DFT results

Si-I, Te-Si pair (Te_Si–Si_i) by HSE06 (remark: the host may rearrange around Te_Si–Si_i(0); shallow levels aren't counted) => sole stable charge state q 0 e
diamond-cubic Ge (Fd-3m), Al on Ge's site next to Si on Ge's site by HSE06 (remark: shallow levels aren't counted) => sole stable charge state q -1 e